Simulation summary

La/H co-doped ZrO2 (antipolar o-phase, Pbca, 6.25% La on cation sites, 3.12% H on anion sites), 0 GPa, Zr30La2O62H2 quasirandom supercell, single configuration | r2SCAN+rVV10 (remark: not checked against measurements) | shortest cell edge in the pseudocubic setting 5.064 Å | length of the middle pseudocubic axis 5.121 Å | longest pseudocubic lattice constant 5.282 Å
the reactant complex of the gas-phase abstraction Rh(EtCp)(cod) + OH → Rh(cyclo[C(CHCH3)CHCHCHCH])(cod) + H2O, doublet; cod: 1,5-cyclooctadiene | r2SCAN-D4//ωB97X-D3(BJ) (remark: not checked against measurements) | enthalpy relative to the separated reactants at 298 K -81.2 kJ/mol
second activated complex formed as water breaks the Ge–Si bond of GeH(SiH3)(OH)-SiH3 (a cluster mimicking SiGe) with the help of H3PO4 in an aqueous medium, 3 further explicit waters, etchant at 1 mol/L, direct path with no adduct; at this point: H transfer | B3LYP-D4/C-PCM | d(Ge–Si) for the bond to the leaving group 4.184 Å | imaginary-mode frequency νi (magnitude) 461 cm⁻¹
trimethylsilane (3MS) adsorbed on clean tantalum(110), molecularly adsorbed at 0.81 per nm² | r2SCAN+rVV10 (remark: at best metastable, as a reacted form is lower in r2SCAN+rVV10) | adsorbate net charge from Bader analysis -0.06 e | work function change upon adsorption -0.83 eV
HCOOH* dissociation to CHOH* and O* on the Ir(111) surface with 1.9 preadsorbed EtCp ligands per nm², A = 1.61 nm² | RPBE//rev-vdW-DF2 (remark: it binds differently on the clean surface; the clean surface's cell may differ in width) | coverage-induced shift of the transition-state energy from its clean-surface value, both relative to the gas phase 0.46 eV
hexagonal La2O3 (P-3m1), Ge on La's site next to interstitial O, charge 0, spin 1/2, about C1 symmetry, nucleus: La with 8 O at 2.39 to 2.82 Å, 2.82 Å from the atom with the most spin, mean of 2 alike | PBEsol on HSE06 geometries (remark: this charge is never the stable one) | ∫(ρ↑ − ρ↓) dV over the atom's Voronoi cell -0.006 electrons
amorphous gallium zinc oxide with an atomic Ga:Zn ratio of 1:5, O atom (bonded to 1 Ga and 3 Zn; 3.80 Å from the defect) at interstitial H (charge -1; as a hydroxyl; nearest metals Zn at 2.5 Å, Zn at 2.5 Å, Zn at 2.8 Å, Zn at 2.9 Å and Ga at 3.0 Å) | r2SCAN (remark: such values missed their lab check; a learned potential made the glass; metals trap two of the electrons, and in HSE06 such forms are almost never as stable as charge +1; includes a lasting rearrangement of the glass) | ¹⁷O quadrupolar coupling constant C_Q -2.86 MHz | ηQ 0.89
MgZnO2, Pmc2₁ phase, with 3.12% of O replaced by F (1.3 × 10^21 cm^-3), ordered alloy, periodic array of neutral dopants, site beside 2 Mg and 2 Zn, at the undoped r2SCAN lattice, site symmetry m, no spin-orbit coupling | HSE06 on r2SCAN geometries (remark: not checked against measurements) | calculated energy gap of the pure host crystal 3.844 eV
pre-reactive complex in the gas-phase insertion reaction of RhCl(CO)2 with SiHCl to give Rh(SiHCl2)(CO)2, singlet state | ωB97X-D3(BJ) | ΔS(298 K, 1 bar) relative to separated reactants -173.1 J/(mol K) | rhodium–hydrogen interatomic distance for the additional bond joining the reactants 1.70 Å | Mayer bond index of the additional Rh–H bond joining the two reactants 0.44 | Hirshfeld group charge Q of the atoms originating from the first reactant 0.09 e
fluorinated wurtzite ZnO(10-10), with 11.9 F per nm², ligand transfer F* + SiF3Cl → Cl* + SiF4, which hands Cl to a top Zn atom (originally bonded to 4 F and 1 O), 1.34 nm² cell | rev-vdW-DF2//r2SCAN+rVV10 (remark: not checked against measurements; the surface is metastable, as it has a lower form) | E_ads before reaction (negative = bound) 0.10 eV | ΔE (separated reactants → separated products, most stable surface structure found) -1.06 eV
hydroxylated (-111) face of monoclinic-phase HfO2 with singly coordinated OH at 2.3 nm⁻² and bridging OH at 2.3 nm⁻², band of the C-C stretch of CH3 bonded to C (mixed with the rock of CH3 bonded to C; bend of CH bonded to two C and Ru; the lower in wavenumber of 2 such; one mode per cell) at the reacting site after the step O-H* + Ru(EtCp)(dmpd) → O-Ru(EtCp)* + Hdmpd (dmpd = 2,4-dimethylpentadienyl), simulation cell of 1.3 nm² | PBEsol (remark: the product may have lower forms) | mean bond distance of the stretching bonds 1.519 Å
dissociation of adsorbed SiI3CH3 into adsorbed CH3 and SiI3 on Si/Ti-terminated C54-TiSi2(131) (axis setting a < b < c) | harmonic transition-state theory on optB88-vdW//rev-vdW-DF2 (remark: the same calculation in rev-vdW-DF2 missed its lab check on barriers; an adsorbate has partly split; it probably has a faster way to split; only an estimate, as no saddle converged) | log10 kf(200 °C) in s⁻¹ 5.7 | log10 kf(300 °C) in s⁻¹ 6.9 | log10 kf(400 °C) in s⁻¹ 7.7
single Zn adatom on a MoSe2 monolayer, adsorbed without reacting with the surface | PBEsol (remark: the same calculation in r2SCAN+rVV10 missed its lab check) | binding energy relative to the free atom (positive = bound) 0.17 eV
hydroxylated (101) face of α-cristobalite SiO2 with 4.9 OH nm⁻² present as single silanols, band of the rock of CH3 bonded to Si (mixed with the antisymmetric Si-C stretch of CH3 bonded to Si; the 2nd highest in wavenumber of 3 such; 2 modes per cell) at the reacting site before the step O-SiMe3* + Si2Cl6 → O-Si(SiCl3)Cl2* + SiMe3Cl (earlier: SiMe3(NMe2) binds at O-H and loses NMe2 as HNMe2; SiCl3 = trichlorosilyl), simulation cell of 1.6 nm² | PBEsol (remark: not checked against measurements; rough, from few k-points) | IR intensity per cell summed over both in-plane directions 82 km/mol
clean β-Si3N4(0001) surface, etch step PF3(g) → F (on 1 Si) + PF2 (on 1 N and 1 Si) (PF3 breaking its P-F bond), in-plane cell area of 1.50 nm² | r2SCAN+rVV10 (remark: not checked against measurements; a barrierless path may exist; the path starts from an adduct; the saddle covers only a later part of the step; the surface is metastable, as it has a lower form) | reaction barrier measured from the adsorbed initial state 0.08 eV | E(TS) − E(separated reactants) -1.66 eV
O-precovered Ru(0001) (0.25 ML, hcp sites, 2×2), Si atom (in Cl3Si; bonded to 3 Cl, and to 2 Ru of the surface) of the adsorbed product of the step Si2Cl6 → SiCl3* + SiCl3* (SiCl3 = trichlorosilyl), at a coverage of 0.99/nm² | PBEsol ΔSCF on r2SCAN+rVV10 geometries (remark: its lab check passed, but had no case like this; the product may have lower forms) | Si 2p3/2 binding energy (referenced to the Fermi level, calibrated to one measured line) 101.58 eV
gas-phase dissociative electron attachment e⁻ + CrO2H(NMe2) → Cr(O)H(NMe2)⁻ + O | r2SCAN-D4//ωB97X-D3(BJ) (remark: not checked against measurements; the double hybrid and the other functionals disagree) | thermochemical threshold at 0 K 4.58 eV
amorphous In-Ga-Zn oxide (In:Ga:Zn = 3:2:1), O atom (of those within 4 Å) whose 1s level changes most at an O vacancy holding one H (charge +1) | r2SCAN ΔSCF (remark: not checked against measurements; a learned potential made the glass; some sites include a lasting rearrangement of the glass) | 1σ scatter in ΔEB(O 1s) over 25 sites 0.55 eV
bare Nb(110) surface, ordered monolayer of the carboxylic acid C7H6O2 (R-COOH → RCOO* + ½ H2, R = phenyl), packing density 4.34 molecules/nm², 2 per supercell | rev-vdW-DF2 (remark: a carboxylate has bent over, and binds through its carbon too) | average number of bonds between adsorbate and surface, Nb 8 per molecule | average length of the bonds between the molecule's oxygen and surface niobium 2.20 Å | average length of the bonds between the molecule's carbon and surface niobium 2.51 Å
zinc-blende GaP (F-43m), vacancy of P next to interstitial H, charge +1, spin 1/2, about Cs symmetry, nucleus: P with 4 Ga at 2.35 to 2.38 Å, 2.37 Å from the atom with the most spin, mean of 2 alike | r2SCAN on HSE06 geometries (remark: this charge is never the stable one) | ∫(ρ↑ − ρ↓) dV over the atom's Voronoi cell 0.030 electrons
Si(100)-(2×1) with one OH and one H coadsorbed on each dimer in a non-alternating arrangement along the row, Cl atom (bonded to Sn; Cl-Sn 2.34 Å) of intact adsorbed SnCl4, at a coverage of 0.85/nm² | r2SCAN on r2SCAN+rVV10 geometries (remark: the surface is metastable, as it has a lower form; at best metastable, as a reacted form is lower; less sure, as electrons probably drifted into a level that the hole pulls down) | Bader charge on Cl in the core-hole state, including the charge of the hole 0.11 e | Bader electrons gained by the adsorbate upon core-hole creation (overestimates the charge transfer) 0.28
zinc-blende CdTe (#216), substitutional Sb on the Te site | r2SCAN+rVV10 with HSE06 band edges + a polaron self-interaction correction (remark: spin-orbit coupling matters here, and is left out; may be too deep; this method missed its lab check) | charge-state transition level (0/-1) referenced to the VBM 0.53 eV | charge-state transition level (0/-1) under the CBM 1.04 eV; vs expt.: CdTe (F-43m): defect level above the valence band = 0.29 eV (single crystal, for Sb, acceptor, Te site, Hall effect and PL), defect level above the valence band = 280 meV (for Sb, acceptor ionization energy, Te site)
TS for the homogeneous vapor-phase exchange of ligands that converts Nb(C2H5)F4 and Zn(C2H5)2 into Nb(C2H5)2F3 and Zn(C2H5)F, singlet pathway | ωB97X-D3(BJ) | interatomic distance R(Nb-F) of the cleaving bond 1.98 Å | Mayer bond order for the Nb-F bond being cleaved 0.63 | interatomic distance R(Zn-C) of the cleaving bond 2.08 Å | Mayer bond order for the Zn-C bond being cleaved 0.56 | incipient Nb–C bond distance 2.51 Å | Mayer bond order between the bond-forming Nb and C atoms 0.49
rutile GeO2 (#136), substitutional Ga on the Ge site adjacent to substitutional Si on the Ge site, charge 0, spin 1/2, about Cs symmetry, nucleus: O with 1 Si at 1.83 Å and 2 Ge at 1.92 Å, 2.51 Å from the atom with the most spin, mean of 2 alike | r2SCAN on HSE06 geometries | nuclear quadrupole coupling constant of ¹⁷O 6.44 MHz | ∫(ρ↑ − ρ↓) dV over the atom's Voronoi cell 0.068 electrons